{"compound": "Co2NbSi", "space_group": "Fm-3m", "method": "DFT-r2SCAN", "formation enthalpy [eV per atom]": -0.36}
{"compound": "monoclinic Rb₂Au₇As₄", "space_group": "#5", "method": "DFT-r2SCAN", "formation enthalpy [eV per atom]": -0.24}
{"compound": "orthorhombic ScMg₄Au₃", "space_group": "#55", "method": "DFT-r2SCAN", "formation enthalpy [eV per atom]": -0.57}
{"compound": "orthorhombic TiMn₂Ni₃Sb₃", "space_group": "#44", "method": "DFT-r2SCAN", "formation enthalpy [eV per atom]": -0.48}
{"compound": "orthorhombic CoV₂O₅F₂", "space_group": "#30", "method": "r2SCAN+U", "formation enthalpy [eV per atom]": -2.24}
{"compound": "monoclinic Na₃Cu₂Ni₃O₁₀", "space_group": "#12", "method": "r2SCAN+U", "formation enthalpy [eV per atom]": -1.07}
{"compound": "cotunnite-type PbBr₂", "method": "DFT-r2SCAN", "formation enthalpy [eV per atom]": -1.06, "expt.": "formation enthalpy = -66.2 kcal/mol (PbCl2 type, 298 K)"}
{"compound": "tetragonal NaMgPS₄", "space_group": "#82", "method": "DFT-r2SCAN", "formation enthalpy [eV per atom]": -0.96}